Calculated properties

Formula; Space group; System; Functional; Remark; Result
zinc-blende GaAs; F-43m; Se on As's site next to Si on As's site, charge 0, atom: Se with 4 Ga at 2.54 to 2.60 Å, part of the defect; HSE06 ΔSCF on r2SCAN geometries; "such values missed their lab check, which had only other elements; one k-point can split like atoms by about 0.3 eV"; ΔEB(Se 3d) relative to Se_As (q = +1) -0.29 eV
cubic InP; F-43m; Cd_In-Se_P pair, charge 0, atom: Se with 3 In at 2.68 Å and 1 Cd at 2.77 Å, part of the defect; r2SCAN ΔSCF; "such values missed their lab check, which had only other elements; one k-point can split like atoms by about 0.3 eV"; "ΔEB(Se 3d) relative to Se_P (q = +1) -0.43 eV; initial-state Se 3d binding-energy shift with respect to the Se_P defect with charge +1 -0.47 eV; core-hole screening contribution to the Se 3d binding-energy shift with respect to substitutional Se_P with charge +1 0.04 eV"